First-principles data

Q: What does DFT-PBEsol give for a film with its surfaces parallel to the (001) planes of strontium monosulfide (ca. 12 Å thick, outermost strontium exchanged for barium)?
A: The VBM depth below vacuum is 3.35 eV.

Task: estimate the DFT-PBE result for the WMoSi4(010) surface [P21/m, No. 11] (d_slab = 4.5 Å) (remark: doubtful: it includes the strain energy of another functional's geometry).
Answer: specific surface energy 2.30 J m-2

Q: What does DFT (LDA) give for the (100) surface of epsilon-Ti2N [P42/mnm] (9.9 Å film)?
A: The mean density of states in a window of roughly ±0.2 eV centred on E_F is 1.079 states/eV per atom.

Task: estimate the DFT-PBEsol result for the (0001) surface of RbMo3Te3 [P63/m] (6.9 Å film).
Answer: E_vac − E_F 4.08 eV